Simulation summary

Crystal; Case; Functional; Remark; min. d(C–W), adsorbate C to surface W [Å]; min. d(In–O), adsorbate In to surface O [Å]; Largest change in In-C bond length on adsorption [Å]
InMe3 adsorbed on bare monoclinic WO3(001); coverage 0.92 per nm², intact; r²SCAN+rVV10; "partly dissociated, with a bond stretched by over 18%; at best metastable, as a reacted form is lower in r2SCAN+rVV10"; 2.30; 2.24; 0.442